Computed values

[DFT (PBE)] MgZnO2 (R-3m) (remark: doubtful: it includes the strain energy of another functional's geometry): energy of formation = -1.98 eV/atom
[r2SCAN meta-GGA] CdPb3Te4 (No. 123): energy relative to the Imma order = 6.065 meV/atom
[r2SCAN meta-GGA] In4CuAg (No. 97) (remark: without LO-TO splitting): top optical phonon = 184 cm-1
[DFT (PBE)] Sc6BiSb (P-6m2): volume = 23.1 Å³/atom
[PBE+SOC] ordered InSb0.25As0.5P0.25 (No. 111) (remark: doubtful: the gap is so narrow that the bands may be crossed or inverted): theoretical smallest direct gap = 0.034 eV
[HSE06@PBE] MgLiRbF4 (No. 123), at a pressure of 8 GPa: theoretical band gap = 8.17 eV
[DFT (PBEsol)] KSrNbPO6 (F-43m): energy of formation = -2.38 eV/atom
[DFT (PBEsol)] L12 Pd3Au (Pm-3m): density of states within about 0.2 eV of the Fermi level = 1.254 states/eV per atom, mean Fermi velocity = 2.956 10⁵ m/s